Calculated properties

compound, case, theory, remark, result
a free-standing (101) film of 8 cation layers cut from polar orthorhombic (Pca21) ZrO2, "polar axis c, at +1.5% biaxial strain, bare", r²SCAN+rVV10, this method missed its lab check; it may have no barrier to the lower form; only metastable, change from the bulk in the spacing between cation layers 1 and 2 (counted from the polarization's positive face) -27.4 %; change from the bulk in the spacing between cation layers 2 and 3 (counted from the polarization's positive face) 20.4 %; change from the bulk in the spacing between cation layers 3 and 4 (counted from the polarization's positive face) -12.0 %; change from the bulk in the spacing between cation layers 4 and 5 (counted from the polarization's positive face) 3.7 %; change from the bulk in the spacing between cation layers 5 and 6 (counted from the polarization's positive face) -1.5 %; change from the bulk in the spacing between cation layers 6 and 7 (counted from the polarization's positive face) 11.7 %
"freestanding Hf0.5Zr0.5O2 membrane with (110) faces and 6 cation layers, derived from the tetragonal P42/nmc polymorph", "3.6 x 3.6 x 5.2 Å reference cell for hkl, interleaved Hf and Zr planes, top and bottom surfaces each with 4 H2O adsorbed per 26 Å² cell", r²SCAN+rVV10, not checked against measurements, "change from the bulk in the spacing between cation layers 1 and 2 (counted from the surface, mean of both faces) 0.1 %; change from the bulk in the spacing between cation layers 2 and 3 (counted from the surface, mean of both faces) -0.3 %; change from the bulk in the spacing between cation layers 3 and 4 (counted from the surface, mean of both faces) 0.1 %"
Pca2_1 HfO2 (111) slab in vacuum (6 cation layers), "polar c axis, 1×2 supercell, 2 OH⁻ adsorbed on the positive surface and as many H⁺ on the negative surface per 90 Å² cell", r²SCAN+rVV10, not checked against measurements, change from the bulk in the spacing between cation layers 1 and 2 (counted from the polarization's positive face) -0.3 %; change from the bulk in the spacing between cation layers 2 and 3 (counted from the polarization's positive face) -0.1 %; change from the bulk in the spacing between cation layers 3 and 4 (counted from the polarization's positive face) -0.1 %; change from the bulk in the spacing between cation layers 4 and 5 (counted from the polarization's positive face) 0.1 %; change from the bulk in the spacing between cation layers 5 and 6 (counted from the polarization's positive face) -0.4 %
"free-standing (001)-oriented anatase TiO2 film (I41/amd, 6 cation layers thick)", "(2×2) surface cell of 57 Å², 3 NH3 adsorbed per side", r²SCAN+rVV10, not checked against measurements; sensitive to the arrangement of H, change from the bulk in the spacing between cation layers 1 and 2 (counted from the face with the higher vacuum level) 0.1 %; change from the bulk in the spacing between cation layers 2 and 3 (counted from the face with the higher vacuum level) -0.1 %; change from the bulk in the spacing between cation layers 3 and 4 (counted from the face with the higher vacuum level) 0.1 %; change from the bulk in the spacing between cation layers 4 and 5 (counted from the face with the higher vacuum level) 0.1 %; change from the bulk in the spacing between cation layers 5 and 6 (counted from the face with the higher vacuum level) -0.7 %
"free-standing α-Al2O3(01-12) thin film (corundum, R-3c, 8 cation layers)", "Miller indices referred to a 4.8 × 4.8 × 13.0 Å cell, 1 NH3 adsorbed per 24 Å² surface cell on each side", r²SCAN+rVV10, not checked against measurements, "change from the bulk in the spacing between cation layers 1 and 2 (counted from the surface, mean of both faces) -6.6 %; change from the bulk in the spacing between cation layers 2 and 3 (counted from the surface, mean of both faces) 2.0 %; change from the bulk in the spacing between cation layers 3 and 4 (counted from the surface, mean of both faces) -0.7 %; change from the bulk in the spacing between cation layers 4 and 5 (counted from the surface, mean of both faces) 0.1 %"